Simulation summary

trigonal Sr3ZnNb2O9 in P-3m1 / MPB, on r2SCAN with the gap of HSE06 / min. pitch of two adjacent waveguides operating at 450 nm 715 nm
wolframite-type ScNbO4 in P2/c / MPB, on r2SCAN with the gap of HSE06 / min. pitch of two adjacent waveguides operating at 450 nm 629 nm